DFT results

With r²SCAN+rVV10, we obtain for trigonal Hg₆SiAs₂Te₂F₆ (P3m1, no. 156) a density of 6.96 g/cm³, an energy above competing phases of -7 meV/atom and a cohesive energy of 2.94 eV/atom.